Calculated properties

NbNi4 (R-3m) by r²SCAN => calculated E_gap 0.0 eV
AlTi₂NbN₄ (R3m, no. 160), on the lattice of CrTi2NbN4 by TASK => D(E) averaged from about 0.2 eV below to about 0.2 eV above EF 0.291 states/eV per atom
Sn₂TiPbO₆ (P4mm, no. 99) by mBJ => mh* (harmonic average over directions) 0.657 m_0
TaZnGa₂ (P4/mmm, no. 123), on the lattice of TaZnAl2 by GGA-PBEsol (remark: doubtful) => Fermi velocity averaged over the Fermi surface 6.066 10⁵ m/s
Hg₅SnSTeSe₄ (Cm, no. 8) by r²SCAN (remark: doubtful: it includes the strain energy of another functional's geometry) => formation energy from the elements -0.2 eV per atom
SrLiTeF (P4/nmm, no. 129) by PBEsol+D3 (remark: without LO-TO splitting) => ω_max(Γ) 412 cm⁻¹
LiLuNiGe (F4̄3m, no. 216) by GGA-PBEsol => stiffness matrix element C44 69.47 GPa, Poisson's ratio (Voigt–Reuss–Hill average) 0.258, longitudinal wave velocity of the polycrystalline aggregate 4.554 km s⁻¹, shear sound speed (polycrystalline) 2.601 km s⁻¹, θD^el 353.3 K
Co2BiCu2In (P3m1) by r²SCAN (remark: doubtful: it includes the strain energy of another functional's geometry) => formation energy from the elements 0.4 eV per atom
Ti2SiGe (Pmc21) by PET-OMat-S (machine-learned potential) => formation energy from the elements -0.7 eV per atom
LaAlO (P4/nmm, no. 129), -1% biaxial strain in the (001) plane by r²SCAN => average volume per atom 22 Å3/atom
V3FeAl2C2 (P3m1), +2% biaxial strain in the (0001) plane by SOGGA => net magnetic moment μ 0.2 Bohr magnetons per atom
UPtIn (P-62m), +3% biaxial strain in the (10-10) plane by SevenNet-l3i5 (machine-learned potential) => strain energy 12.95 meV atom⁻¹, average in-plane stress (tensile positive) 3.051 GPa
CrCd3 (Pm-3m) by WC (remark: not the ground state) => average volume per atom 19 Å3/atom
barium bismuth oxide (Pm3̄m, no. 221) by HSE12 => Poisson's ratio (Voigt–Reuss–Hill average) 0.277, longitudinal wave velocity of the polycrystalline aggregate 5.223 km s⁻¹, shear sound speed (polycrystalline) 2.899 km s⁻¹, θD^el 378.2 K
dipotassium tellurate (I4/mmm, no. 139) by SevenNet-0 (machine-learned potential) => formation energy from the elements -1.4 eV per atom
GdScP₂ (R3̄m, no. 166) by MACE-MPA-0 (machine-learned potential) => lowest optical phonon frequency at Γ (imaginary shown as negative) 138.0 cm⁻¹
antifluorite Mg2Ge (Fm-3m) by GW (G₀W₀@PBE) => calculated direct gap Eg,dir 1.798 eV; vs observed: smallest direct gap = 1.64 eV
TlSe-type InGaSe₂ by AM05 (remark: doubtful: it includes the strain energy of another functional's geometry) => formation energy from the elements -0.5 eV per atom
Lu₃PtAu₂ (P4/mmm, no. 123) by MACE-MPA-0 (machine-learned potential) => lowest optical phonon frequency at Γ (imaginary shown as negative) 43.10 cm⁻¹
Zr₂Ag₂Mg₃Sn (Fmmm, no. 69) by rMS-RPBEl => D(E) averaged from about 0.2 eV below to about 0.2 eV above EF 0.602 states/eV per atom
As₅P₃ (P1, no. 1), P1 order with 58% unlike pairs by MS2 (remark: doubtful: it includes the strain energy of another functional's geometry) => formation energy from the elements 0.0 eV per atom
Ag3InP2O8 (C2/m), -1.5% biaxial strain in the (001) plane by HSE => length of lattice vector a 8.628 Å, length of lattice vector b 5.467 Å, c-axis lattice parameter 7.572 Å, volumetric mass density 5.858 g/cm³, average nearest-neighbor distance ⟨dNN⟩ 1.731 Å, minimum first-shell coordination distance d_min of O 1.512 Å
V₄WC₄O (R3̄m, no. 166) by HSEsol => D(E) averaged from about 0.2 eV below to about 0.2 eV above EF 0.432 states/eV per atom
ScMnAl (Imma, no. 74) by GGA-PBEsol => formation energy from the elements -0.3 eV per atom